First-principles data

compound & case & method & interatomic separation r(Li-N) for the 3 N atoms closest to Li [angstrom] & Li–N stretching force constant for the 3 nearest N neighbors [eV/Å²] & Li–N distance (4th nearest N atom) [angstrom] & bond-stretching force constant k between Li and its 4th closest N atom [eV/Å²] \\
\hline
α-gallium mononitride & Li-on-Ga substitution, q = -2 & r2SCAN meta-GGA & 2.03 & 2.1 & 2.04 & 1.7 \\